Task: estimate the HSE06 on r²SCAN geometries result for a Zn atom (bonded to 4 O; 4.00 Å from the defect) at an O vacancy (charge +2; the missing O was bonded to 2 In and 1 Zn; nearest metals In at 2.2 Å, In at 2.4 Å, Zn at 2.6 Å, Zn at 3.7 Å and Zn at 3.7 Å) in low-density a-InGaZnO₄ (ρ = 5.53 g/cm³) (remark: such values missed their lab check; a learned potential made the glass).
Answer: quadrupole coupling C_Q of ⁶⁷Zn 28.3 MHz

Task: estimate the LAK on r²SCAN geometries result for a Zn atom (bonded to 4 O; 3.88 Å from the defect) at interstitial H (charge -1; as H on metal; nearest metals Zn at 1.6 Å, Zn at 1.6 Å, In at 2.7 Å, Zn at 3.1 Å and Zn at 3.2 Å) in amorphous mixed oxide of indium, gallium and zinc in the atomic proportions 1:3:6 (remark: such values missed their lab check; a learned potential made the glass; usually not the lowest form at this charge; includes a lasting rearrangement of the glass).
Answer: quadrupole coupling C_Q of ⁶⁷Zn -22.8 MHz